* Sn2GeSi3N8 (No. 6), -3% biaxial strain parallel to (010): GGA-PBE average in-plane normal stress (+ tensile, − compressive) -10.03 GPa